First-principles data

Formula, Symmetry, Case, Theory, Remark, Formation energy E_f [eV]
rhombohedral Al7P6As, "R3m, No. 160", "neutral As_Al (site 4 of 7), 56 atoms per supercell, pure elements as reference", DFT-LDA, doubtful: it includes the strain energy of another functional's geometry, 2.6